{"compound": "orthorhombic CoFe3NiPd", "space_group": "Amm2, no. 38", "method": "DFT (r2SCAN)", "magnetic moment [μB/atom]": 1.88}
{"compound": "CoI2", "space_group": "P-3m1", "system": "sheet, 2 layers", "method": "rev-vdW-DF2", "magnetic moment [μB/atom]": 0.33}
{"compound": "CoFe", "system": "(110) film, about 12 Å thick, with Pt for the outermost Fe", "method": "DFT (LDA)", "magnetic moment [μB/atom]": 1.71}
{"compound": "trigonal MnSb2Ti", "space_group": "P-3m1, no. 164", "method": "DFT (LDA)", "magnetic moment [μB/atom]": 0.85}
{"compound": "fcc Ni", "system": "(001) face, 13.9 Å thick layer", "method": "DFT-PBEsol", "magnetic moment [μB/atom]": 0.62}
{"compound": "hexagonal CoRh", "space_group": "P-6m2, no. 187", "system": "(11-20) face, 3.9 Å thick layer", "method": "DFT-PBEsol", "magnetic moment [μB/atom]": 1.37}
{"compound": "full-Heusler MnNi2Sb", "system": "(110) face, 4.2 Å thick layer", "method": "DFT (r2SCAN)", "magnetic moment [μB/atom]": 1.29}
{"compound": "cubic AlCoCu", "space_group": "F-43m, no. 216", "system": "(110) face, 7.8 Å thick layer", "method": "DFT-PBEsol", "magnetic moment [μB/atom]": 0.18}
{"compound": "CoCu2", "system": "film with its surfaces parallel to the (001) planes, about 11 Å thick, with silver in place of the outermost copper", "method": "DFT-PBEsol", "magnetic moment [μB/atom]": 0.56}
{"compound": "ramsdellite MnO2", "space_group": "Pnma, no. 62", "system": "(001) face, 9.2 Å thick layer", "method": "DFT-PBEsol", "remark": "not the ground state", "magnetic moment [μB/atom]": 1.00}
{"compound": "rhombohedral AgCo4Pd3", "space_group": "R-3m, no. 166", "method": "WC", "magnetic moment [μB/atom]": 0.99}
{"compound": "orthorhombic Ni2Pd", "space_group": "Immm, no. 71", "system": "(010) face, 8.8 Å thick layer", "method": "DFT-PBEsol", "magnetic moment [μB/atom]": 0.60}
{"compound": "tetragonal GeMgMn", "space_group": "P4/nmm, no. 129", "system": "(100) face, 7.8 Å thick layer", "method": "RPBE", "magnetic moment [μB/atom]": 0.86}
{"compound": "FeV", "system": "film with its surfaces parallel to the (110) planes, about 10 Å thick, with titanium in place of the outermost vanadium", "method": "DFT-PBEsol", "magnetic moment [μB/atom]": 0.07}
{"compound": "orthorhombic AsMn2P", "space_group": "Pmc2_1, no. 26", "system": "(010) face, 11.8 Å thick layer", "method": "AM05", "magnetic moment [μB/atom]": 0.89}
{"compound": "monoclinic CoF6FeNa2", "space_group": "C2/m, no. 12", "system": "(110) face, 8.9 Å thick layer", "method": "DFT-PBE", "magnetic moment [μB/atom]": 0.70}